Cu3Ru2Mo3 (space group R32) | DFT (LDA) (remark: doubtful: it includes the strain energy of another functional's geometry) | heat of formation 0.3 eV atom⁻¹
HgCuAgGeSe4 (space group Ama2), [100] axis strained uniaxially by +2.4% | DFT-HSE06 | calculated energy band gap 0.0 eV
ZrSe3 (space group Cmcm), 4 GPa | rev-vdW-DF2 | electronic density of states near the Fermi level (within about 0.2 eV) 0.266 states/eV per atom
Au2W (space group P6/mmm) | optB86b-vdW | cell volume per atom 17 Å³ per atom